Simulation summary

We ran PBEsol on Al2 C2 Nb3 W1 (P3m1) and found that its formation energy is -0.46 eV per atom.

We ran PBE on K2MgF4 (I4/mmm) and found that its formation energy is -3.11 eV per atom.